We ran HSE06 hybrid DFT on V<sub>2</sub>GeSn (Pmm2) and found that its D(E) averaged from about 0.2 eV below to about 0.2 eV above E<sub>F</sub> is 0.579 states/eV per atom. We ran HSE06 hybrid DFT on TiNbO<sub>4</sub> (I-4m2) and found that its D(E) averaged from about 0.2 eV below to about 0.2 eV above E<sub>F</sub> is 0.138 states/eV per atom, its near-E<sub>F</sub> spin polarization is 63.52 % and its maximum site-projected spin moment is 0.622 μ_B. When TiCoPtGa (I-4m2) (under 8 GPa pressure) is calculated with DFT (PBEsol), the D(E) averaged from about 0.2 eV below to about 0.2 eV above E<sub>F</sub> is 0.419 states/eV per atom and the Fermi-surface average of v<sub>F</sub> is 2.254 10⁵ m/s. When HfV<sub>2</sub>N (P4/nmm) (using the TiV<sub>2</sub>N cell parameters) is calculated with AM05, the D(E) averaged from about 0.2 eV below to about 0.2 eV above E<sub>F</sub> is 0.902 states/eV per atom. We ran rev-vdW-DF2 on Sn<sub>3</sub>S<sub>5</sub>Te (P3m1) (using the Zr<sub>3</sub>S<sub>5</sub>Te cell parameters) and found that its D(E) averaged from about 0.2 eV below to about 0.2 eV above E<sub>F</sub> is 0.183 states/eV per atom. We ran rMS-RPBEl on Mg<sub>3</sub>ZnCd (Imm2) (under 1.5 GPa pressure) and found that its D(E) averaged from about 0.2 eV below to about 0.2 eV above E<sub>F</sub> is 0.303 states/eV per atom. We ran DFT (PBEsol) on LaGe<sub>5</sub> (Immm) and found that its D(E) averaged from about 0.2 eV below to about 0.2 eV above E<sub>F</sub> is 0.432 states/eV per atom. When VW<sub>2</sub>N<sub>3</sub> (R32) is calculated with DFT (PBEsol), the D(E) averaged from about 0.2 eV below to about 0.2 eV above E<sub>F</sub> is 0.509 states/eV per atom, the G<sub>VRH</sub> is 235.9 GPa, the polycrystalline Young's modulus (Hill) is 590.1 GPa, the stiffness matrix element C11 is 706.6 GPa, the stiffness matrix element C12 is 200.1 GPa and the stiffness matrix element C13 is 225.2 GPa. We ran DFT (PBEsol) on WRu (P4/nmm) and found that its D(E) averaged from about 0.2 eV below to about 0.2 eV above E<sub>F</sub> is 1.041 states/eV per atom. We ran HISS on ScTiSnN (P-6m2) and found that its D(E) averaged from about 0.2 eV below to about 0.2 eV above E<sub>F</sub> is 0.390 states/eV per atom. We ran DFT (PBEsol) on BaZnAuGa<sub>2</sub> (Imm2) and found that its D(E) averaged from about 0.2 eV below to about 0.2 eV above E<sub>F</sub> is 0.472 states/eV per atom, its G<sub>VRH</sub> is 28.91 GPa, its polycrystalline Young's modulus (Hill) is 75.44 GPa, its direction-averaged ω<sub>p</sub> is 4.943 eV, its orientation-averaged ρλ product is 14.25 10⁻¹⁶ Ω m² and its Poisson's ratio ν<sub>H</sub> in the Hill approximation is 0.305. When D022 WNi<sub>3</sub> is calculated with r2SCAN+rVV10, the D(E) averaged from about 0.2 eV below to about 0.2 eV above E<sub>F</sub> is 0.638 states/eV per atom, the Fermi-surface average of v<sub>F</sub> is 3.283 10⁵ m/s, the direction-averaged ω<sub>p</sub> is 4.330 eV, the Drude ħω_p (ab-plane component) is 4.970 eV, the orientation-averaged ρλ product is 9.850 10⁻¹⁶ Ω m² and the bulk resistivity × MFP, basal plane is 7.548 10⁻¹⁶ Ω m². When Ta<sub>5</sub>Cu (Cmmm) is calculated with optB88-vdW, the D(E) averaged from about 0.2 eV below to about 0.2 eV above E<sub>F</sub> is 0.773 states/eV per atom. When Si<sub>5</sub>C (I-4m2) is calculated with OFR2, the D(E) averaged from about 0.2 eV below to about 0.2 eV above E<sub>F</sub> is 0.041 states/eV per atom. We ran DFT (PBEsol) on TaW3Mo4 (Pmm2) and found that its D(E) averaged from about 0.2 eV below to about 0.2 eV above E<sub>F</sub> is 0.495 states/eV per atom, its G<sub>VRH</sub> is 113.1 GPa, its polycrystalline Young's modulus (Hill) is 299.4 GPa, its Poisson's ratio ν<sub>H</sub> in the Hill approximation is 0.323, its isotropic aggregate V<sub>P</sub> is 5.468 km s⁻¹ and its aggregate shear-wave velocity V<sub>S</sub> is 2.794 km s⁻¹. We ran DFT (PBEsol) on Ti<sub>2</sub>Ga (P-62m) and found that its D(E) averaged from about 0.2 eV below to about 0.2 eV above E<sub>F</sub> is 0.784 states/eV per atom, its direction-averaged ω<sub>p</sub> is 2.592 eV, its Drude ħω_p (ab-plane component) is 2.736 eV, its Drude plasma frequency for light polarized along c is 2.277 eV, its orientation-averaged ρλ product is 19.80 10⁻¹⁶ Ω m² and its bulk resistivity × MFP, basal plane is 19.89 10⁻¹⁶ Ω m².